{"formula": "single sulfur solute atom on a substitutional site 0.7 Å below the (101̄0) surface of ruthenium", "case": "S displaced from the lattice site after relaxation", "xc": "RPBE on rescaled rev-vdW-DF2 geometries", "remark": "the same calculation in rev-vdW-DF2 missed its lab check on pure metals", "reaction energy for substituting S for Ru, consuming H₂S(g) and releasing H₂(g) and Ru(s) [eV]": -0.74, "energy change on moving the impurity to this site from an equivalent site 4.6 Å below the surface [eV]": -3.15}
{"formula": "crystalline InP (F-43m) containing 6.25 Si_P impurities per hundred P sites (1.2×10²¹ cm⁻³)", "case": "periodically arranged neutral impurities, cell dimensions from r2SCAN+rVV10 for the undoped crystal, no spin-orbit interaction", "xc": "TASK on r2SCAN geometries", "remark": "the same calculation in HSE06 missed its lab check; the mass is rough, as the band is strongly mixed", "hole Drude effective mass [mₑ]": 0.504, "ħω_p [eV]": 1.83}
{"formula": "amorphous In-Ga-O with In:Ga = 1:5", "case": "Ga atom (neighbours O at 1.83, 1.83, 1.85 and 1.97 Å; nearest metal Ga at 3.04 Å; 4.5 Å from the defect) at an O vacancy holding two H (charge +1; as H2; the missing O was bonded to 3 Ga; nearest metals Ga at 2.2 Å, Ga at 2.2 Å, Ga at 2.5 Å, In at 3.5 Å and Ga at 3.7 Å)", "xc": "LAK on r2SCAN geometries", "remark": "not checked against measurements; a learned potential made the glass; it may ionize in a larger cell; the isotropic part lacks core polarization; this form is never the stable one in HSE06", "isotropic hyperfine parameter for ⁶⁹Ga [MHz]": 46.0, "⁶⁹Ga hyperfine tensor eigenvalue closest to zero [MHz]": 44.3, "⁶⁹Ga HFC tensor principal value of intermediate magnitude [MHz]": 44.4, "⁶⁹Ga HFC tensor principal value of greatest magnitude [MHz]": 49.2}
{"formula": "CF bound to hydroxylated monoclinic HfO₂(1̄11), areal OH densities: terminal 2.3/nm², bridging 2.3/nm²", "case": "molecularly adsorbed at 0.76 per nm²", "xc": "r2SCAN+rVV10", "remark": "at best metastable, as a reacted form is lower in r2SCAN+rVV10", "adsorbate charge state from Bader charge analysis (net charge, electron gain negative) [e]": 0.00, "adsorption-induced vacuum level shift [eV]": 0.14, "magnitude of the net Hirshfeld spin moment on the adsorbate [Bohr magnetons]": 0.53}
{"formula": "Si(100)-(2×1) with one OH and one H coadsorbed on each dimer in a non-alternating arrangement along the row", "case": "C atom (in CO2; bonded to 2 O, and to Si of the surface) of reacted CO2 (inserted into a surface Si-Si bond), adsorbate coverage of 0.85 per nm²", "xc": "r2SCAN on r2SCAN+rVV10 geometries", "remark": "other products may be lower; less sure, as electrons probably drifted into a level that the hole pulls down", "C Bader charge (core-hole state, incl. hole charge) [e]": 0.23, "increase in the adsorbate's Bader electron population with the core hole (an overestimate of the charge transfer)": 0.64}
{"formula": "polar Pca2₁ Hf₀.₅Zr₀.₅O₂ with cation-site fractions of 6.25% Al and 6.25% Ta", "case": "relaxed lattice parameters and positions (zero stress), one Hf₁₄Zr₁₄Al₂Ta₂O₆₄ SQS, no configurational averaging", "xc": "r2SCAN", "remark": "not checked against measurements", "mean optical dielectric constant": 4.84}
{"formula": "cyclo[C(CHC)CHCHCHCH]* -> cyclo[C(CHC)CCHCHCH]* + H* on Al-terminated RuAl(100)", "xc": "rev-vdW-DF2", "remark": "this method missed its lab check; the program warned about an electronic state", "activation energy from the adsorbed reactant [eV]": 1.48}
{"formula": "the aqueous cleavage of the Si-Ge bond of SiHF2-GeH3 (a cluster model of SiGe) by F⁻", "case": "3 further explicit waters, etchant at 1 mol/L, an alternative to the lowest path found, associative path", "xc": "LC-ωPBE-D3(BJ)/SMD//B3LYP-D4", "remark": "this method missed its lab check; rough, as a constrained structure stands in for a saddle; ωB97M-V's barriers for Ge and SiGe are far above those from measured etch rates", "activation free energy at 25 °C (largest rise from the reactants or any earlier minimum) [kJ/mol]": 66.5}